Calculated properties

Q: What does r2SCAN give for half-Heusler TiPdSn in F-43m, No. 216?
A: The lattice thermal conductivity along a at 300 K by the Boltzmann equation in r2SCAN is 14.55 W/(m K), the lattice thermal conductivity along b at 300 K by the Boltzmann equation in r2SCAN is 14.55 W/(m K), the lattice thermal conductivity along c at 300 K by the Boltzmann equation in r2SCAN is 14.55 W/(m K), the free path beyond which half of the heat is carried at 300 K by the Boltzmann equation in r2SCAN is 95.0 nm, the mean lattice thermal conductivity with one isotope of each element at 300 K by the Boltzmann equation in r2SCAN is 15.19 W/(m K) and the share of the heat-carrying phonons' scattering that is by four-phonon collisions at 300 K by the Boltzmann equation in r2SCAN is 4.7 %.

Q: What does r2SCAN give for Y2MoO6 in C2/c, No. 15?
A: The lattice thermal conductivity along a at 300 K by the Boltzmann equation in r2SCAN is 2.81 W/(m K), the lattice thermal conductivity along b at 300 K by the Boltzmann equation in r2SCAN is 2.54 W/(m K), the lattice thermal conductivity along c at 300 K by the Boltzmann equation in r2SCAN is 3.46 W/(m K), the free path beyond which half of the heat is carried at 300 K by the Boltzmann equation in r2SCAN is 20.3 nm, the mean lattice thermal conductivity with one isotope of each element at 300 K by the Boltzmann equation in r2SCAN is 3.01 W/(m K) and the share of the heat-carrying phonons' scattering that is by four-phonon collisions at 300 K by the Boltzmann equation in r2SCAN is 5.3 %.

Q: What does r2SCAN give for ferroelectric LiNbO3 in R3c?
A: The lattice thermal conductivity along a at 300 K by the Boltzmann equation in r2SCAN is 4.12 W/(m K), the lattice thermal conductivity along b at 300 K by the Boltzmann equation in r2SCAN is 4.12 W/(m K), the lattice thermal conductivity along c at 300 K by the Boltzmann equation in r2SCAN is 5.51 W/(m K), the free path beyond which half of the heat is carried at 300 K by the Boltzmann equation in r2SCAN is 13.6 nm, the mean lattice thermal conductivity with one isotope of each element at 300 K by the Boltzmann equation in r2SCAN is 4.60 W/(m K) and the share of the heat-carrying phonons' scattering that is by four-phonon collisions at 300 K by the Boltzmann equation in r2SCAN is 7.9 %.
In the lab, LiNbO3 (R3c) shows a thermal conductivity of 4.5 W/(m K) (single crystal, in the basal plane, 300 K) and a thermal conductivity of 4.4 W/(m K) (single crystal, along c, 300 K).

Q: What does r2SCAN give for CdWN2 in P63/mmc, No. 194 (remark: without scattering by electrons; metallic, and in good metals electrons carry most of the heat; the lattice part leaves out scattering by electrons, so may be too high)?
A: The lattice thermal conductivity along a at 300 K by the Boltzmann equation in r2SCAN is 63.39 W/(m K), the lattice thermal conductivity along b at 300 K by the Boltzmann equation in r2SCAN is 63.39 W/(m K), the lattice thermal conductivity along c at 300 K by the Boltzmann equation in r2SCAN is 22.72 W/(m K), the mean lattice thermal conductivity with one isotope of each element at 300 K by the Boltzmann equation in r2SCAN is 54.15 W/(m K) and the lattice thermal conductivity in its best direction at 300 K by the Boltzmann equation in r2SCAN is 63.39 W/(m K).